crystal; space group; system; theory; remark; result
lanthanum sulfofluoride (LaSF); P6_3/mmc, No. 194; neutral V_{F} defect, 24-atom cell; r2SCAN meta-GGA; -; "net spin magnetic moment per cell 0.926 μ_B; highest spin moment of any atom 0.044 μ_B"
Ba2Ag5BiS6; C2/m, No. 12; -; MS2; doubtful: it includes the strain energy of another functional's geometry; E_f -0.7 eV/atom
HgZnTe2; C222; neutral Te-on-Zn antisite (site 2 of 2), 24-atom cell; N12; -; calculated gap between the highest occupied and lowest unoccupied levels 0.000 eV
La2NiSb; Pnma, No. 62; -; HSE06 hybrid DFT; -; mean density of states in a window of roughly ±0.4 eV centred on E_F 0.610 states/eV per atom
LaAuAs (11-20) surface; P3m1, No. 156; 8.8 Å film; HISS; -; E_vac − E_F 4.3 eV
LaCoIn5; P4/mmm, No. 123; Pd_{Co} defect, 1 in 4; r2SCAN meta-GGA; -; mean density of states in a window of roughly ±0.4 eV centred on E_F 0.439 states/eV per atom
TlIn4I5; Immm, No. 71; -; r2SCAN meta-GGA; -; E_f -0.7 eV/atom
Ta2WMoS8; P-6m2, No. 187; Sb_{W} defect, 1 in 4; HSE06+D3(BJ); doubtful: the cells may differ in a second way, such as a distortion that only some of them made, so their differences needn't come from the stated change; mean density of states in a window of roughly ±0.4 eV centred on E_F 0.279 states/eV per atom
Ge8Ru2AsP7; P1, No. 1; close pair; HISS; doubtful: it includes the strain energy of another functional's geometry; energy of the pair relative to the two isolated defects -0.009 eV
LaAuIn; Pnma; (001) surface, 12.3 Å film; AM05; -; E_vac − E_F 2.6 eV
HfZrO3; C2/m, No. 12; -; MACE-MPA-0 (machine-learned potential); -; Debye temperature derived from elastic moduli 361.4 K
K2MgH4 (001) surface; I4/mmm, No. 139; 6.7 Å film; HSE06 hybrid DFT; -; γ_surf 0.1 J/m^2
MgHgSi2As4; Ama2, No. 40; -; r2SCAN meta-GGA; -; volume 24 A^3/atom
LaRh2Si2N; I4/mmm, No. 139; -; PET-OMat-S (machine-learned potential); -; volume 16 A^3/atom
YSc3Ru6Ni2; R3m, No. 160; -; MACE-MPA-0 (machine-learned potential); -; "Voigt–Reuss–Hill shear modulus 49.82 GPa; isotropic Young's modulus in the Voigt–Reuss–Hill (VRH) scheme 135.7 GPa; maximum zone-centre phonon frequency ω_max of the modelled cell 286.4 1/cm; ΔE_mix vs. R-3m Sc2Ru3Ni and R-3m Y2Ru3Ni 4.541 meV/atom; ν_H 0.362; longitudinal sound speed in the polycrystalline material 5.357 km/s"
Mg5YAg6 (001) surface; P2/m, No. 10; 7.1 Å film; r²SCAN+D3(BJ)+SOC; doubtful; mean density of states in a window of roughly ±0.2 eV centred on E_F 0.551 states/eV per atom
IrCu; -; (110) thin film, about 8 Å thick ({110} on the underlying tetragonal axes), with Ag for the outermost Cu; r2SCAN meta-GGA; -; mean density of states in a window of roughly ±0.2 eV centred on E_F 1.006 states/eV per atom
zirconium monotelluride (ZrTe); -; (110) thin film, about 10 Å thick, with S for the outermost Te; HSE06 hybrid DFT; -; calculated band-gap energy 0.0 eV
Ti3Fe8Al; P3m1, No. 156; neutral V_{Fe} defect (site 1 of 4), 36-atom cell; PBEsol+DMFT; -; "max. long-lived d moment (PM state) 1.313 μ_B; largest instantaneous d-shell magnetic moment 2.153 μ_B"
Ta6GaSb; Pm-3, No. 200; neutral Sb_{Ta} defect, 32-atom cell; r2SCAN meta-GGA; -; "mean outward relaxation of the nearest neighbours around the defect 0.065 Å; largest displacement of a host atom 0.155 Å"
Lu2Au2In; P4/mbm; (100) surface, 3.9 Å film; PET-OMat-S (machine-learned potential); -; γ_surf 1.1 J/m^2
Fe3As; P63/mmc; -; r2SCAN meta-GGA; -; volume 13 A^3/atom
W2NiB2; Immm; (010) surface, 4.5 Å film; r2SCAN meta-GGA; doubtful; mean density of states in a window of roughly ±0.2 eV centred on E_F 0.163 states/eV per atom
GeBiGaTe4; C2/m; sheet, 2 layers; DFT-LDA; -; electron affinity χ 4.6 eV
RbKAlF5; Pmmm; Sr substituting for K, 1 in 4; DFT (PBEsol); -; substitution energy E_sub 0.8 eV
RbK2Cu3As2; R-3m, No. 166; -; DD-r²SCANH; -; "calculated max. energy gap near E_F 2.170 eV; calculated gap between the highest occupied and lowest unoccupied levels 2.170 eV"
orthorhombic Pt3Si; -; -; r2SCAN meta-GGA; -; mean density of states in a window of roughly ±0.4 eV centred on E_F 0.291 states/eV per atom
tungsten monoboride (WB); C2/c, No. 15; Pb_{W} defect, 1 in 14; r2SCAN meta-GGA; -; mean density of states in a window of roughly ±0.4 eV centred on E_F 0.385 states/eV per atom
Pd6Au5Ag; P2/m, No. 10; -; EAM (force field); without LO-TO splitting; ω_max(Γ) 180 1/cm
CoPS; Pca21; (100) surface, 5.3 Å film; DFT (PBEsol); -; "mean NN distance 2.106 Å; film thickness measured between the outermost atomic centers 3.830 Å; smallest interatomic separation 2.066 Å"
RbTlAu2I4; I222, No. 23; -; optB88-vdW; -; electron effective mass 0.76 m₀
CaAg2S2; P-3m1; Hg substituting for Ag, 1 in 18; HSE06 hybrid DFT; -; substitution energy E_sub 1.3 eV